Computed values

r2SCAN gives an O atom (bonded to 1 In and 2 Ga; 3.92 Å from the defect) at interstitial H (charge -1; as a hydroxyl; nearest metals In at 2.7 Å, In at 2.8 Å, In at 2.8 Å, Ga at 2.8 Å and Ga at 2.9 Å) in amorphous InGaZnO4 of low density (4.75 g/cm³) (remark: such values missed their lab check; a learned potential made the glass; it may ionize in a larger cell; metals trap two of the electrons, and in HSE06 such forms are almost never as stable as charge +1; includes a lasting rearrangement of the glass) a ¹⁷O quadrupole coupling C_Q (eQV_zz/h) of 5.07 MHz and an electric-field-gradient (EFG) asymmetry η of 0.82.